First-principles data

formula & space group & case & method & result \\
\hline
fergusonite lanthanum niobate & C2/c & native niobium interstitial ($\mathrm{Nb_{i}}$) & HSE06 & transition level above valence band (+5/+4) 2.34 eV; transition level below conduction band (+5/+4) 3.03 eV; transition level above valence band (+4/+3) 2.66 eV; transition level below conduction band (+4/+3) 2.71 eV; transition level above valence band (+3/+2) 3.27 eV; transition level below conduction band (+3/+2) 2.10 eV \\
YBO$_{2}$Se & Cmc2$_{1}$ & silicon substitutional on boron ($\mathrm{Si_{B}}$) & r2SCAN with HSE06 band edges & transition level above valence band (+1/0) 1.44 eV; transition level below conduction band (+1/0) 1.85 eV; transition level above valence band (0/-1) 1.64 eV; transition level below conduction band (0/-1) 1.65 eV \\